We ran r2SCAN+SOC on Zr substituting for La in La3Se4 in I-43d (1 in 12) and found that its density of states within about 0.4 eV of the Fermi energy is 0.541 states/eV per atom.
We ran r²SCAN on Fe substituting for In in L12 Pt3In in Pm-3m (1 in 8) and found that its density of states within about 0.4 eV of the Fermi energy is 0.653 states/eV per atom, its spin polarisation of the electronic states near the Fermi level is 0.93 % and its maximum spin magnetic moment on a single atom is 3.664 μB.
We ran GGA-PBEsol on W6CoRh5 in P1 and found that its density of states within about 0.4 eV of the Fermi energy is 0.761 states/eV per atom.
We ran DFT-LDA on Pb substituting for Al in Ti3AlC in Pm-3m (1 in 8) and found that its density of states within about 0.4 eV of the Fermi energy is 0.738 states/eV per atom.
We ran HSE on a neutral Zn antisite on the Ca site (Zn_Ca) (9-fold site) in Ca3Ni2Zn2Sb4 in P-3m1 (supercell size: 33 atoms) and found that its density of states within about 0.4 eV of the Fermi energy is 0.364 states/eV per atom.
We ran r²SCAN on a neutral vacancy on the Ta sublattice (V_Ta) (site 2 of 2) in Ta4InC2P in P-6m2 (supercell size: 32 atoms) and found that its density of states within about 0.4 eV of the Fermi energy is 0.328 states/eV per atom.
We ran r²SCAN on Si on the Zn site (Si_Zn) in Ti2ZnN in P6_3/mmc (substituted fraction x = 1/8) and found that its density of states within about 0.4 eV of the Fermi energy is 0.449 states/eV per atom.
When Nb on the Sc site (Nb_Sc) (next to 10 Al and 3 Cu) in Sc2PdCuAl4 in Amm2 (substituted fraction x = 1/8) is calculated with DFT-LDA, the density of states within about 0.4 eV of the Fermi energy is 0.425 states/eV per atom.
When a neutral vacancy on the Ba sublattice (V_Ba) (next to 10 Ba and 2 Ca) in Ba7Ca in Fm-3m (supercell size: 32 atoms) is calculated with r²SCAN, the density of states within about 0.4 eV of the Fermi energy is 1.700 states/eV per atom.
When Cu on the Pd site (Cu_Pd) (4-fold site) in La2Pd3AgP4 in C222 (substituted fraction x = 1/9) is calculated with r²SCAN, the density of states within about 0.4 eV of the Fermi energy is 0.310 states/eV per atom.
When a neutral Ag vacancy (next to 9 Ag and 3 Al) in Ag3Al in C2/c (32-atom cell) is calculated with r2SCAN+D4, the density of states within about 0.4 eV of the Fermi energy is 0.282 states/eV per atom.
We ran MS-PBEl on Cd2Si in Fm-3m and found that its density of states within about 0.4 eV of the Fermi energy is 0.234 states/eV per atom.
We ran GGA-PBEsol on Co on the Ni site (Co_Ni) (10-fold site) in PtPd3Ni4Si8 in Pm (substituted fraction x = 1/8) and found that its density of states within about 0.4 eV of the Fermi energy is 0.271 states/eV per atom.
We ran r²SCAN on Ba3Al2SnO9 in P-3m1 and found that its density of states within about 0.4 eV of the Fermi energy is 0.735 states/eV per atom.
We ran optB88-vdW on SrCuGa2Al in I-4m2 and found that its density of states within about 0.4 eV of the Fermi energy is 0.364 states/eV per atom.
When Sn on the W site (Sn_W) in WPt2 in Immm (substituted fraction x = 1/9) is calculated with GGA-PBEsol, the density of states within about 0.4 eV of the Fermi energy is 0.502 states/eV per atom.